DFT results

DFT (PBE) run on orthorhombic TiTaO4 [Cmmm] finished: density = 7.071 g/cm³, mean distance to the nearest neighbour = 2.018 Å, lattice constant a = 6.678 Å, lattice constant b = 6.814 Å, lattice constant c = 3.022 Å, mean distance from the Ti site to its 6 nearest neighbours = 2.024 Å
DFT (PBEsol) run on monoclinic AlGaO3 [Cm] finished: density = 4.805 g/cm³, mean distance to the nearest neighbour = 1.827 Å, lattice constant a = 12.07 Å, lattice constant b = 2.983 Å, lattice constant c = 5.722 Å, β of the conventional cell = 103.8 °
DFT (PBE) run on cubic pyrochlore Nb2Pb2O7, under biaxial strain of -2.4% in the (001) plane finished: density = 7.709 g/cm³, mean distance to the nearest neighbour = 2.085 Å, shortest distance from Nb to its first shell of neighbours = 1.981 Å, longest distance from Nb to its first shell of neighbours = 2.014 Å, strain normal to the (001) plane = 2.124 %
DFT (PBEsol) run on orthorhombic InCuAgIr [Pmmm] finished: density = 12.93 g/cm³, mean distance to the nearest neighbour = 2.733 Å, lattice constant a = 3.821 Å, lattice constant b = 3.908 Å, lattice constant c = 4.115 Å, mean distance from the Ir site to its 12 nearest neighbours = 2.792 Å
PBE+D3(BJ) run on TaO2 [R-3m] finished: density = 9.480 g/cm³, mean distance to the nearest neighbour = 2.080 Å, lattice constant a = 3.043 Å, lattice constant c = 13.96 Å, mean distance from the O site to its 3 nearest neighbours = 2.080 Å; vs experiment: TaO2 (tetragonal, P42/mnm): density = 10 g/cm³ (298 K)
r2SCAN meta-GGA run on monoclinic HfSiO4 [P21/c] finished: density = 7.564 g/cm³, mean distance to the nearest neighbour = 1.823 Å, lattice constant a = 5.296 Å, lattice constant b = 4.544 Å, lattice constant c = 5.282 Å, β of the conventional cell = 110.8 °; vs experiment: HfSiO4 (phase not stated): density = 6.97 g/cm³
DFT (PBE) run on tetragonal TaScO4 [P-4m2] finished: density = 7.407 g/cm³, mean distance to the nearest neighbour = 2.024 Å, lattice constant a = 3.519 Å, lattice constant c = 5.247 Å, mean distance from the Sc site to its 4 nearest neighbours = 2.064 Å
DFT (PBE) run on rhombohedral IrTiO3 [R3c] finished: density = 8.714 g/cm³, mean distance to the nearest neighbour = 1.997 Å, lattice constant a = 5.006 Å, lattice constant c = 15.18 Å, mean distance from the Ir site to its 6 nearest neighbours = 2.115 Å